According to r²SCAN ΔSCF on r²SCAN+rVV10 geometries, a surface Mo atom (bonded to 10 Mo, and to 2 C of the adsorbate; 0.2 Å above the adsorbate-free surface's top heavy atom) beside intact adsorbed pyrrole on uncovered (110) face of molybdenum (adsorbate coverage of 0.89 per nm²) (remark: its lab check passed, but had no case like this) has an EB(Mo 3d5/2) (EF = 0, calibrated to one experimental line) of 227.99 eV, a ΔEB(Mo 3d5/2) relative to the substrate line of 0.09 eV, an initial-state term of ΔEB(Mo 3d5/2) relative to the substrate line of 0.23 eV and a Mo 3d5/2 core-level shift from the substrate line (final-state part only) of -0.14 eV.